- Ni3AuSn2 (P6/mmm), on the lattice of Ni3InSn2: DFT (PBEsol) resistivity times mean free path, ρλ (in the basal plane) 20.37 10⁻¹⁶ Ω m², resistivity times mean free path, ρλ (along c) 9.510 10⁻¹⁶ Ω m²
- AgHSe (Aem2), +2% biaxial strain in the (100) plane: rVV10 lowest optical phonon at the zone centre (negative if imaginary) 47.54 cm⁻¹